With r²SCAN+rVV10 shifted to the HSE06 gap, we obtain for Cl₄CuLiRb₂ [#70] a refractive index at 589 nm (along a) of 1.67, a refractive index at 589 nm (along b) of 1.67 and a refractive index at 589 nm (along c) of 1.66.

With r²SCAN+rVV10 shifted to the HSE06 gap, we obtain for C₁₃H₁₆O₃ [#4] a refractive index at 589 nm (at 14° from c) of 1.63, a refractive index at 589 nm (along b) of 1.66 and a refractive index at 589 nm (at 16° from a) of 1.67.

Calculations on Ba₃IrO₆Y [#167] with r²SCAN shifted to the HSE06 gap yield a refractive index at 589 nm (across c) of 2.16 and a refractive index at 589 nm (along c) of 2.30.

With r²SCAN+rVV10 shifted to the HSE06 gap, we obtain for CePu₂Rb₃Te₆ [#12] a refractive index at 589 nm (perpendicular to the ab plane) of 2.25, a refractive index at 589 nm (at 30° from a) of 2.49 and a refractive index at 589 nm (at 30° from b) of 2.51.